First-principles data

We ran PBEsol on a dilute Yb solute in ScTi9N9 (P-1) and found that its solution energy of Yb on the Sc site is -0.15 eV, its Sc-site substitutional solution enthalpy of Yb at solute saturation is 0.30 eV and its volume change per Yb atom substituting for Sc is 3.5 Å3.